At the DFT-LDA level, ordered Na1.5Li0.5ZrSe3 [C2/m, No. 12] (remark: doubtful: it includes the strain energy of another functional's geometry) shows a mixing energy relative to Na2ZrSe3 and Li2ZrSe3 in the C2/m structure of 8.926 meV/atom.